First-principles data

Formula & System & Method & Wiberg bond index (WBI) between Ce and Br & Lowest Ce–O(H2O) WBI & Greatest Ce–O$_w$ Wiberg index among the water ligands \\
\hline
aqueous [CeBr(H$_2$O)$_8$]³⁺ ion & tricapped trigonal prismatic, singlet & ωB97M-V/SMD//B3LYP-D4 with no outer waters & 1.03 & 0.39 & 0.46 \\